## Ta₂K₂O₃F₆ (Pnma, orthorhombic)
DFT-HSE06 results
calculated electronic band gap: 5.62 eV

## Y6NiRh (Pmc21)
DFT-r2SCAN results
Vzz at the Ni nucleus: 6.26 ×10²¹ V/m²
Ni-site field-gradient asymmetry parameter: 0.45
magnitude of the Ni quadrupole coupling constant: 24.5 MHz
Ni NQR frequency ν_NQR (highest line): 12.7 MHz
Vzz at the Rh nucleus: 11.9 ×10²¹ V/m²
Rh-site field-gradient asymmetry parameter: 0.54